Formula & Space group & Method & Result \\
\hline
groutite (MnO(OH)) & - & r2SCAN+U & rms displacement along one axis at 0 K (Mn) 0.039 Å; rms displacement along one axis at 0 K (O) 0.055 Å; rms displacement along one axis at 0 K (H) 0.121 Å \\
ScHfTaO₆ & P4₂nm & DFT (r2SCAN) & rms displacement along one axis at 0 K (Sc) 0.041 Å; rms displacement along one axis at 0 K (Hf) 0.029 Å; rms displacement along one axis at 0 K (Ta) 0.027 Å; rms displacement along one axis at 0 K (O) 0.054 Å \\
SrAcAl3O7 & Cmm2 & DFT (r2SCAN) & rms displacement along one axis at 0 K (Sr) 0.040 Å; rms displacement along one axis at 0 K (Al) 0.043 Å; rms displacement along one axis at 0 K (Ac) 0.030 Å; rms displacement along one axis at 0 K (O) 0.057 Å \\
LuBiO₃ & Pnma & DFT (r2SCAN) & rms displacement along one axis at 0 K (Lu) 0.030 Å; rms displacement along one axis at 0 K (Bi) 0.031 Å; rms displacement along one axis at 0 K (O) 0.060 Å \\
Ba₃P₄O₁₃ & P-1 & DFT (r2SCAN) & rms displacement along one axis at 0 K (Ba) 0.040 Å; rms displacement along one axis at 0 K (P) 0.044 Å; rms displacement along one axis at 0 K (O) 0.064 Å \\
jarosite (KFe₃(SO₄)₂(OH)₆) & - & r2SCAN+U & rms displacement along one axis at 0 K (K) 0.061 Å; rms displacement along one axis at 0 K (Fe) 0.042 Å; rms displacement along one axis at 0 K (H) 0.135 Å; rms displacement along one axis at 0 K (S) 0.042 Å; rms displacement along one axis at 0 K (O) 0.061 Å \\
olivine-type NaSmGeO₄ & - & DFT (r2SCAN) & rms displacement along one axis at 0 K (Na) 0.065 Å; rms displacement along one axis at 0 K (Sm) 0.032 Å; rms displacement along one axis at 0 K (Ge) 0.036 Å; rms displacement along one axis at 0 K (O) 0.059 Å \\
black ZnP₂ & - & DFT (r2SCAN) & rms displacement along one axis at 0 K (Zn) 0.045 Å; rms displacement along one axis at 0 K (P) 0.047 Å \\
Ba₂HfSe₂S₂ & I4/mmm & r2SCAN+rVV10 & rms displacement along one axis at 0 K (Ba) 0.042 Å; rms displacement along one axis at 0 K (Hf) 0.032 Å; rms displacement along one axis at 0 K (Se) 0.048 Å; rms displacement along one axis at 0 K (S) 0.056 Å \\
MgCd₃O₄ & Pmmm & DFT (r2SCAN) & rms displacement along one axis at 0 K (Mg) 0.058 Å; rms displacement along one axis at 0 K (Cd) 0.036 Å; rms displacement along one axis at 0 K (O) 0.061 Å \\
Mn₃Cr₂Si₃O₁₂ garnet & - & r2SCAN+U & rms displacement along one axis at 0 K (Mn) 0.047 Å; rms displacement along one axis at 0 K (Cr) 0.035 Å; rms displacement along one axis at 0 K (Si) 0.039 Å; rms displacement along one axis at 0 K (O) 0.053 Å \\
Cu₂MnHfS₄ & I-42m & DFT (r2SCAN) & rms displacement along one axis at 0 K (Cu) 0.058 Å; rms displacement along one axis at 0 K (Mn) 0.053 Å; rms displacement along one axis at 0 K (Hf) 0.036 Å; rms displacement along one axis at 0 K (S) 0.053 Å \\
Mn₂CoAl & F-43m & DFT (r2SCAN) & rms displacement along one axis at 0 K (Mn) 0.040 Å; rms displacement along one axis at 0 K (Co) 0.039 Å; rms displacement along one axis at 0 K (Al) 0.048 Å \\
AgVP₂S₆ & P2/c & r2SCAN+rVV10 & rms displacement along one axis at 0 K (Ag) 0.063 Å; rms displacement along one axis at 0 K (V) 0.048 Å; rms displacement along one axis at 0 K (P) 0.048 Å; rms displacement along one axis at 0 K (S) 0.056 Å \\
Sr₅Al₂As₆ & Pbam & r2SCAN+rVV10 & rms displacement along one axis at 0 K (Sr) 0.044 Å; rms displacement along one axis at 0 K (Al) 0.054 Å; rms displacement along one axis at 0 K (As) 0.043 Å \\
C40 TaSi2 & P6422 & DFT (r2SCAN) & rms displacement along one axis at 0 K (Ta) 0.026 Å; rms displacement along one axis at 0 K (Si) 0.046 Å \\